| Crystal | Space group | Case | Functional | Remark | Result |
|---|---|---|---|---|---|
| titanium niobium nitride TiNbN$_{2}$ | P4/mmm | +1.6% (110) biaxial strain | CHGNet 0.3.0 (machine-learned potential) | - | energy difference ΔE with respect to the unstrained lattice 4.246 meV atom⁻¹; avg. in-plane stress (+ = tension) 3.890 GPa |
| Sb$_{2}$S$_{3}$ | C2/m | +3% (001) biaxial strain | PBE+D3(BJ) | - | energy difference ΔE with respect to the unstrained lattice 8.659 meV atom⁻¹; avg. in-plane stress (+ = tension) 1.839 GPa |
| BaSrZn$_{2}$O$_{2}$S$_{2}$ | Amm2 | -2.25% (001) biaxial strain | PBEsol | doubtful | energy difference ΔE with respect to the unstrained lattice 7.998 meV atom⁻¹ |
| In$_{3}$PSb$_{2}$ | I$\bar{4}$m2 | +1.5% (001) biaxial strain | PBE | - | energy difference ΔE with respect to the unstrained lattice 2.766 meV atom⁻¹; avg. in-plane stress (+ = tension) 0.874 GPa |
| spinel MgRh2O4 | Fd-3m | +1% biaxial strain in the (111) plane | MACE-MPA-0 (machine-learned potential) | - | energy difference ΔE with respect to the unstrained lattice 1.481 meV atom⁻¹; avg. in-plane stress (+ = tension) 2.057 GPa |
| lanthanum lutetium fluoride LaLuF$_{6}$ | P2/m | uniaxially strained by +1.6% along [010] | SevenNet-l3i5 (machine-learned potential) | - | energy difference ΔE with respect to the unstrained lattice 1.308 meV atom⁻¹; uniaxial stress (tension positive) 1.629 GPa |
| Zr2TaMoC4 | C2/m | +3% biaxial strain in the (100) plane | PET-OMat-S (machine-learned potential) | - | energy difference ΔE with respect to the unstrained lattice 32.59 meV atom⁻¹; avg. in-plane stress (+ = tension) 14.29 GPa |
| Sc2TaNbO8 | I-4 | -2% biaxial strain in the (001) plane | MACE-MPA-0+D3(BJ) (machine-learned potential) | - | energy difference ΔE with respect to the unstrained lattice 12.92 meV atom⁻¹; avg. in-plane stress (+ = tension) -9.717 GPa |
| Li$_{7}$SbO$_{6}$ | R3 | applied [1$\bar{1}$00]–[11$\bar{2}$0] shear of +3.6% | PET-OMAD-S+D3(BJ) (machine-learned potential) | - | energy difference ΔE with respect to the unstrained lattice 1.966 meV atom⁻¹; τ 1.904 GPa |
| magnesium zinc oxide MgZnO$_{2}$ | R3m | +1.6% (0001) biaxial strain | PBEsol | - | energy difference ΔE with respect to the unstrained lattice 4.511 meV atom⁻¹; avg. in-plane stress (+ = tension) 3.952 GPa |
| CsCl-type MgPd | Pm$\bar{3}$m | uniaxially strained by +3% along [001] | LAK | doubtful | energy difference ΔE with respect to the unstrained lattice -1.694 meV atom⁻¹ |
| intermetallic Fe$_{2}$Ni$_{5}$ | C2/m | +4.5% (001) biaxial strain | MEAM (force field) | - | energy difference ΔE with respect to the unstrained lattice 33.84 meV atom⁻¹; avg. in-plane stress (+ = tension) 9.887 GPa |
| sinoite (Si$_{2}$N$_{2}$O) | - | (010) plane strained biaxially by -3.6%, remaining dimensions unchanged | PBEsol | - | energy difference ΔE with respect to the unstrained lattice 32.61 meV atom⁻¹; avg. in-plane stress (+ = tension) -11.91 GPa |
| HgCl | I4/mmm | -2% biaxial strain in the (100) plane | r2SCAN+D3(BJ) | - | energy difference ΔE with respect to the unstrained lattice 2.498 meV atom⁻¹; avg. in-plane stress (+ = tension) -0.741 GPa |
| high-temperature clinoenstatite (MgSiO3) | C2/c | -0.5% uniaxial strain along [100] | PET-OMAD-S (machine-learned potential) | - | energy difference ΔE with respect to the unstrained lattice 0.105 meV atom⁻¹; uniaxial stress (tension positive) -0.622 GPa |
| intermetallic Be$_{5}$Sc | P6/mmm | -1% (0001) biaxial strain | PET-MAD-S 1.6 (machine-learned potential) | - | energy difference ΔE with respect to the unstrained lattice 1.713 meV atom⁻¹; avg. in-plane stress (+ = tension) -2.695 GPa |
| In$_{3}$P$_{2}$Sb | P3m1 | +1% (0001) biaxial strain | PET-OMAD-S (machine-learned potential) | - | energy difference ΔE with respect to the unstrained lattice 1.799 meV atom⁻¹; avg. in-plane stress (+ = tension) 1.005 GPa |
| gallium arsenide GaAs | - | -3% (001) biaxial strain | GFN1-xTB (tight binding) | - | energy difference ΔE with respect to the unstrained lattice 12.12 meV atom⁻¹; avg. in-plane stress (+ = tension) -2.816 GPa |
| intermetallic PdAu$_{3}$ | C2/m | +1.6% (100) biaxial strain | SevenNet-l3i5 (machine-learned potential) | - | energy difference ΔE with respect to the unstrained lattice 3.712 meV atom⁻¹; avg. in-plane stress (+ = tension) 2.056 GPa |
| scandium aluminum oxide ScAlO$_{3}$ | R3c | (0001) plane strained biaxially by +1.6%, remaining dimensions unchanged | PET-OMat-S (machine-learned potential) | - | energy difference ΔE with respect to the unstrained lattice 8.186 meV atom⁻¹; avg. in-plane stress (+ = tension) 7.837 GPa |
| CuVOTe | P4/nmm | +1% biaxial strain in the (001) plane | MACE-MPA-0 (machine-learned potential) | - | energy difference ΔE with respect to the unstrained lattice 1.208 meV atom⁻¹; avg. in-plane stress (+ = tension) 1.129 GPa |
| chromium antimonide CrSb$_{2}$ | Fdd2 | +1.5% (010) biaxial strain | PET-OMat-S (machine-learned potential) | - | energy difference ΔE with respect to the unstrained lattice 3.191 meV atom⁻¹; avg. in-plane stress (+ = tension) 1.455 GPa |
| PbSnSbCl | R3m | +1% (0001) biaxial strain | PBEsol | - | energy difference ΔE with respect to the unstrained lattice 1.016 meV atom⁻¹; avg. in-plane stress (+ = tension) 0.553 GPa |
| 4H-Ge | P6$_{3}$/mmc | +1.5% (0001) biaxial strain | PBE | - | energy difference ΔE with respect to the unstrained lattice 4.410 meV atom⁻¹; avg. in-plane stress (+ = tension) 2.004 GPa |
| barium strontium zirconium oxide BaSrZr$_{2}$O$_{6}$ | P4/mmm | +3.6% (001) biaxial strain | r2SCAN | - | energy difference ΔE with respect to the unstrained lattice 38.38 meV atom⁻¹; avg. in-plane stress (+ = tension) 11.12 GPa |
| SnPb2Si3Ge6 | P31m | -2.4% biaxial strain in the (0001) plane, other dimensions held | PBEsol | - | energy difference ΔE with respect to the unstrained lattice 14.23 meV atom⁻¹; avg. in-plane stress (+ = tension) -3.930 GPa |
| Ca2SiO4 | P21/c | -4.5% uniaxial strain along [100] | PBEsol | - | energy difference ΔE with respect to the unstrained lattice 9.899 meV atom⁻¹; uniaxial stress (tension positive) -4.940 GPa |
| zinc selenide ZnSe | - | +1% (111) biaxial strain | Stillinger-Weber (force field) | - | energy difference ΔE with respect to the unstrained lattice 1.609 meV atom⁻¹; avg. in-plane stress (+ = tension) 1.163 GPa |
| intermetallic WMo$_{7}$ | P2/m | -1.2% (100) biaxial strain | EAM (force field) | - | energy difference ΔE with respect to the unstrained lattice 6.501 meV atom⁻¹; avg. in-plane stress (+ = tension) -5.575 GPa |
| wurtzite GaSb | P63mc | -1.2% uniaxial strain along [11-20] | PBE+D3 | - | energy difference ΔE with respect to the unstrained lattice 1.021 meV atom⁻¹; uniaxial stress (tension positive) -0.956 GPa |
| GeSi$_{2}$O$_{6}$ | C222 | -1.6% (001) biaxial strain | rigid-ion Morse (force field) | - | energy difference ΔE with respect to the unstrained lattice 3.161 meV atom⁻¹; avg. in-plane stress (+ = tension) -2.137 GPa |
| KSbS$_{2}$ | C2/c | applied [001]–[010] shear of +2.25% | MACE-MPA-0 (machine-learned potential) | - | energy difference ΔE with respect to the unstrained lattice 0.203 meV atom⁻¹; τ 0.096 GPa |